We ran harmonic transition-state theory on rev-vdW-DF2 on the reaction Sc(MeCp)3* → Sc(MeCp)2* + (MeCp)* on Al/Sc-terminated Al3Sc(111) precovered with 6.9 H per nm² (periodic surface cell of 2.03 square nanometres) (remark: this method missed its lab check on clean surfaces' barriers; the barrier may be too high, as the path starts above the reactants' lowest state; the surface itself rearranges; the search may have missed a lower arrangement of the layer; any barrier to entering the layer is left out; no saddle was found on the path; may be too fast, as any rise to the separated fragments isn't counted) and found that its common logarithm of the reaction probability per surface collision from the gas phase at 300 °C, layer blocking not included is -0.7.
We ran ωB97M-V/SMD//B3LYP-D4 with no outer waters on [Ce(C₂O₄)₂(H₂O)₅] dissolved in water (capped square antiprismatic, singlet, ligand bound by 4 carboxyl O; ligand, in any protonation state: oxalate) and found that its highest occupied orbital eigenvalue εH is -10.020 eV, its orbital energy of the possibly diffuse LUMO is -2.213 eV, its Gibbs energy of solvation in a continuum solvent is -423.1 kJ/mol and its dipole magnitude is 30.00 D.
We ran PBEsol on HSE06 geometries on Mg on Ga's site next to Mn on Ga's site in wurtzite GaN (P63mc) (charge -1, spin 2, about Cs symmetry, nucleus: Ga with 4 N at 1.92 to 1.96 Å, 3.21 Å from the atom with the most spin, mean of 2 alike) (remark: the isotropic part lacks core polarization) and found that its isotropic hf interaction constant a of ⁶⁹Ga is 14.7 MHz and its b(⁶⁹Ga) (axial hf term, A∥ = a + 2b) is 0.81 MHz.
We ran ωB97X-D3(BJ) on the transition state of the gas-phase protolysis Nb(CH3)3Cl2 + HI → Nb(CH3)3ClI + HCl (singlet path) and found that its absolute value of the imaginary frequency is 345 cm-1 and its Hirshfeld partial charge summed over the first reactant's atoms is 0.02 e.